## Bi6Se (space group R-3m)
r2SCAN+D4 results
energy of formation: -0.09 eV/atom

## Sr3TaF11 (space group Cmce)
r2SCAN+rVV10 results
energy of formation: -4.01 eV/atom

## GaAl12 (space group R-3)
DFT (r2SCAN) results
energy of formation: 0.01 eV/atom

## Nb3Cd (space group P4/nmm)
DFT (r2SCAN) results
energy of formation: 0.08 eV/atom

## Fe5Ge2B (space group I4/mcm)
DFT (r2SCAN) results
energy of formation: -0.01 eV/atom

## KBa2PCl2 (space group P63/mmc)
r2SCAN+rVV10 results
energy of formation: -2.07 eV/atom

## HfTa2O7 (space group C2/c)
DFT (r2SCAN) results
energy of formation: -3.29 eV/atom

## TaZn2P3 (space group Cmc21)
DFT (r2SCAN) results
energy of formation: -0.26 eV/atom

## Ti2V3CrB2C4 (space group Amm2)
DFT (r2SCAN) results
energy of formation: -0.74 eV/atom

## GeAs2Te4 (space group R3m)
rev-vdW-DF2 results
energy of formation: -0.04 eV/atom

## AuIn15Sn16O56 (space group R-3m)
DFT (r2SCAN) results
energy of formation: -1.69 eV/atom

## Mg7Zn5O12 (space group P4/mmm)
DFT (r2SCAN) results
energy of formation: -2.38 eV/atom

## As2Se2S (space group C2/m)
r2SCAN+rVV10 results
energy of formation: -0.12 eV/atom

## Zn2Mo3O8 (space group P63mc)
hybrid DFT (HSE06) results
energy of formation: -1.84 eV/atom

## CsY12Bi9Te6 (space group P-31m)
r2SCAN+rVV10 results
energy of formation: -1.26 eV/atom

## RbPt8Si8 (space group P422)
DFT (r2SCAN) results
energy of formation: -0.67 eV/atom

## MgAl2GeN4 (space group Cmmm)
HSEsol results
energy of formation: -0.96 eV/atom

## CaZnAl2GeTe3 (space group P21)
hybrid DFT (HSE06) results
energy of formation: -0.64 eV/atom

## NbS2 (space group I4/m)
DFT-PBEsol results
energy of formation: -1.02 eV/atom
experiment: NbS2 (phase not stated): formation enthalpy -1.23 eV/atom (298.15 K)

## LaC9 (space group Amm2)
r2SCAN+rVV10 results
energy of formation: -0.09 eV/atom

## ScHf2InN (space group P4/mmm)
DFT (r2SCAN) results
energy of formation: -0.96 eV/atom

## CsRuPtGe2 (space group I-4m2)
revTPSS results
energy of formation: -0.24 eV/atom

## CuGa5O8 (space group F-43m)
DFT (r2SCAN) results
energy of formation: -1.84 eV/atom

## Ge3Se5F2 (space group P-1)
r2SCAN+rVV10 results
energy of formation: -0.82 eV/atom

## Sb11S18 (space group P1)
r2SCAN+rVV10 results
energy of formation: -0.22 eV/atom

## KBa7Cu4(AsO4)7(SO4) (space group Pm)
hybrid DFT (HSE06) results
energy of formation: -1.92 eV/atom

## Mo8Si15As (space group P4mm)
DFT (LDA) results
energy of formation: -0.55 eV/atom

## ScHfN (space group R3m)
DFT (r2SCAN) results
energy of formation: -1.43 eV/atom

## AcPaC2 (space group R-3m)
DFT (r2SCAN) results
energy of formation: -0.21 eV/atom

## CaY6ZrCON6 (space group P4/mmm)
r2SCAN+rVV10 results
energy of formation: -2.03 eV/atom

## Ta13C12Sb (space group R-3m)
DFT (r2SCAN) results
energy of formation: -0.64 eV/atom

## Li16Zn8Ge8O31(O2) (space group P1)
DFT (r2SCAN) results
energy of formation: -1.98 eV/atom